hybrid DFT (HSE06) run on Al3BC3 [P63cm, No. 185], Al_{B}, Wyckoff site 4b, x = 1/3, y = 2/3, z = 0.26 finished: transition level (0/2-) above Ev = 2.03 eV, transition level (0/2-) below Ec = 0.54 eV
r2SCAN with HSE06 band edges run on MgZnO2 [P3m1, No. 156], F_{O}, 1a site at x = 0, y = 0, z = 0.61, growth conditions giving the lowest defect formation energy finished: defect formation energy of the +1 charge state for EF at the valence band edge = -1.94 eV, defect formation energy of the 0 charge state for EF at the valence band edge = 1.52 eV, defect formation energy of the -1 charge state for EF at the valence band edge = 5.67 eV
DFT (r2SCAN) run on ScFe6Sn6(0001) [P6/mmm, No. 191], terminated by a half layer of Sn, with Sn beneath finished: azimuthally averaged tensile surface stress = 3.0 N/m
r2SCAN+rVV10 with HSE06 band edges run on TlCuThSe3 [Cmcm], F on Se's site, site 8f at 0 0.37 0.57, in the growth that favours it most finished: defect formation energy of the +1 charge state for EF at the valence band edge = 0.14 eV, defect formation energy of the 0 charge state for EF at the valence band edge = 2.10 eV, defect formation energy of the -1 charge state for EF at the valence band edge = 3.81 eV, defect formation energy of the -2 charge state for EF at the valence band edge = 6.18 eV, defect formation energy of the -3 charge state for EF at the valence band edge = 8.96 eV